rev-vdW-DF2 predicts that the reaction ZrCpCl3* → ZrCl3* + (Cp)* on Si-terminated ZrSi2(021) (axes c < a < b) has a Zr-C distance in the transition state (breaking bond) of 2.61 Å, a magnitude of the transition state's imaginary frequency (rigid slab) of 53 cm-1, a net Bader charge on the adsorbate in the transition state of -0.35 e and a zero-point correction to the forward barrier of -0.09 eV.
HSE06 gives a Ga monovacancy adjacent to H at an interstitial site in monoclinic Ga₂O₃ (4-coordinate Ga site, mean Ga–O bond length 1.84 Å, spin-only moments 1 μB (charge -1) and 0 μB (charge -2), charge -1 in a higher-lying local minimum) (remark: such values missed their lab check) a relaxation energy (charge -1, from the geometry of charge -2) of 1.09 eV, a Huang Rhys factor (charge -1, from the geometry of charge -2) of 26, an effective phonon energy (charge -1, along the -1/-2 configuration coordinate) of 35 meV, a relaxation energy (charge -2, from the geometry of charge -1) of 1.35 eV, a Huang Rhys factor (charge -2, from the geometry of charge -1) of 30 and an effective phonon energy (charge -2, along the -1/-2 configuration coordinate) of 40 meV.
HSE06 on r2SCAN geometries predicts that a Ga atom (bonded to 4 O; 3.53 Å from the defect) at interstitial H (charge -1; as H on metal; nearest metals Zn at 1.7 Å, Ga at 1.7 Å, Ga at 2.6 Å, Ga at 2.6 Å and Ga at 3.3 Å) in amorphous Ga-Zn mixed oxide with a molar Ga-to-Zn ratio of 5:1 (remark: such values missed their lab check; a learned potential made the glass; usually not the lowest form at this charge) has a quadrupole coupling C_Q of ⁷¹Ga of 15.8 MHz.
r2SCAN predicts that a free-standing (100) slab, 1.76 nm thick, of Nb₃Al [Pm-3n] (13 atomic layers, both faces Al/Nb-terminated, 300 K, current along the more conductive in-plane <100> axis, by projection on atomic spheres) (remark: magnetic here, unlike the bulk, perhaps spuriously; functionals differ widely on its moments) has a share of the ballistic conductance (layer 7 from the top, Al/Nb) of 12.6 %, a share of the ballistic conductance (layer 8 from the top, Nb) of 5.8 %, a share of the ballistic conductance (layer 9 from the top, Al/Nb) of 10.8 %, a share of the ballistic conductance (layer 10 from the top, Nb) of 5.7 %, a share of the ballistic conductance (layer 11 from the top, Al/Nb) of 8.7 % and a share of the ballistic conductance (layer 12 from the top, Nb) of 4.7 %.
TASK gives N-decorated O vacancy near the interface of amorphous Al₂O₃ on amorphous InGaZnO₄ (0.6 angstroms inside the Al₂O₃ (amorphous) from interface 1) (remark: one site in one model; a metastable level in HSE06; the defect moves or rebonds away from this site; includes a wider rearrangement of the stack; its depth differs with its charge; the same calculation in HSE06 missed its lab check) a transition level above valence band of amorphous InGaZnO4 (+3/+2) of 1.02 eV.
LAK on r2SCAN geometries predicts that an In atom (neighbours O at 2.06, 2.22, 2.31 and 2.41 Å; H at 1.88 Å; nearest metal Ga at 3.28 Å; 1.77 Å from the defect) at an O vacancy with one H 2.9 Å away (charge 0; as H on metal; the missing O was bonded to 3 In and 1 Ga; the metals nearest to the vacant site are In at 1.8 Å, In at 2.2 Å, Ga at 2.2 Å, In at 3.4 Å and In at 3.6 Å) in amorphous InGaZnO4 (remark: not checked against measurements; a learned potential made the glass; it may ionize in a larger cell; the isotropic part lacks core polarization; this form is never the stable one in HSE06) has an isotropic ¹¹⁵In hyperfine coupling of 1391 MHz, a principal ¹¹⁵In hyperfine value (smallest in size) of 1333 MHz, a principal ¹¹⁵In hyperfine value (middle in size) of 1335 MHz and a principal ¹¹⁵In hyperfine value (largest in size) of 1505 MHz.
ωB97M-V/C-PCM//B3LYP-D4 gives the aqueous cleavage of the Si-N bond of Si(NH2)2F-NHSiH3 (a cluster model of silicon nitride) by OH⁻ (6 further explicit waters, etchant at 1 mol/L, an alternative to the lowest path found, associative path) (remark: this method missed its lab check; ωB97M-V's Si-N barriers are far below those from measured etch rates) a Gibbs energy barrier at 25 °C (largest rise from the reactants or any minimum reached first) of 56.1 kJ/mol.
LDA on PBEsol geometries predicts that S randomly substituted for Mo in Mo [Im-3m] (6.0 defects per 100 lattice sites) has a density of states at the Fermi level of 0.65 states/(eV atom).
HSE06 (relaxed in HSE06) predicts that interstitial H in amorphous In-Sn-O with an In/Sn atomic ratio of 9/1 (sample-averaged, EF = CBM, ½H₂ reference) (remark: a learned potential made the glass; the activation energy is too high, to judge by measurements on In-Ga-Zn oxides) has a lowest formation energy plus long-range migration barrier (charge +1) of -0.32 eV.
LAK ΔSCF on r2SCAN geometries predicts that an In atom (with a share of the trapped electrons; neighbours O at 2.19, 2.20 and 2.26 Å; nearest metal Zn at 2.61 Å; 2.71 Å from the defect) at interstitial H (charge -1; as a hydroxyl; nearest metals Ga at 2.4 Å, In at 2.5 Å, Ga at 2.7 Å, Zn at 2.7 Å and In at 2.7 Å) in amorphous oxide with a metal composition of In:Ga:Zn = 2:1:1 (remark: not checked against measurements; a learned potential made the glass; metals trap two of the electrons, and in HSE06 such forms are almost never as stable as charge +1; includes a lasting rearrangement of the glass; without the cell's charged background, about 0.2 eV higher per unit of positive charge) has a core-level In 3d binding-energy shift (relative to its element's mean in the defect-free film) of -0.16 eV.
HSE06 gives interstitial H (charge 0; as H on metal; nearest metals Zn at 1.8 Å, Zn at 1.9 Å, Zn at 2.4 Å, In at 2.6 Å and In at 2.9 Å) in amorphous In-Zn mixed oxide with a molar In-to-Zn ratio of 2:1 (remark: not checked against measurements; a learned potential made the glass; the structure isn't a minimum in HSE06) an energy relative to the mean of the two neighbouring charge states (positive if this form is never stable, counting only the hydride at -1) of 2.13 eV.
r2SCAN+rVV10 predicts that the band of the bend of GeH bonded to Ge and two Si (2 modes per cell) at the reacting site after the step O-H* + Hf(NMe2)4 → O-Hf(NMe2)3* + HNMe2 on Si₀.₅Ge₀.₅(100) with OH bonded to each dimer's Si and H bonded to its Ge, alternating from side to side along the dimer row (lateral cell size 1.2 nm²) (remark: not checked against measurements; one random arrangement of the alloy; the product may have lower forms) has an infrared intensity (per cell, field normal to the surface) of 0.5 km/mol.
r2SCAN gives InAs (F-43m) at a substitutional Hg doping level of 2.8×10²⁰ cm⁻³ (In-site dopant fraction x = 1.56%) (regular array of uncharged dopant atoms, r2SCAN+rVV10-optimized cell of the undoped host, spin-orbit effects omitted) (remark: the same calculation in HSE06 missed its lab check) a rise of the absorption edge (undoped host with as many holes in rigid bands) of 0.247 eV, an optical effective mass (undoped host with as many holes in rigid bands) of 0.468 m_e and a unscreened plasma energy (undoped host with as many holes in rigid bands) of 0.904 eV.
optB88-vdW//rev-vdW-DF2 predicts that dissociation of adsorbed Si₂H₆ into 2 adsorbed SiH₃ on Rh(211) at a Cl precoverage of 5.6 nm⁻² (simulation cell of 1.07 nm² in the surface plane) (remark: the same calculation in rev-vdW-DF2 missed its lab check on clean surfaces' barriers; the path may rise further; any barrier to entering the layer is left out; only an estimate, as no saddle converged) has an energy of the transition state relative to the gas-phase reactant of -0.43 eV.
r2SCAN predicts that O diffusion along the (11-24)[1-100] symmetric tilt grain boundary in hcp Ru (remark: this method missed its lab check) has an energy of the substitutional O above the most stable state of O there of 0.79 eV and an energy of the interstitial O above the most stable state of O there of 0.00 eV.
ωB97M-V//ωB97X-D3(BJ) predicts that gaseous Pt(CO)2(thf) (name: dicarbonyl(tetrahydrofuran)platinum) has a Pt 5d share of the orbital emptied by vertical ionization of 52 %, a O 2p share of the orbital emptied by vertical ionization of 16 %, a Pt 6s share of the orbital emptied by vertical ionization of 15 %, a C 2p share of the orbital emptied by vertical ionization of 9 % and a root-mean-square radius of the orbital emptied by vertical ionization of 1.7 Å.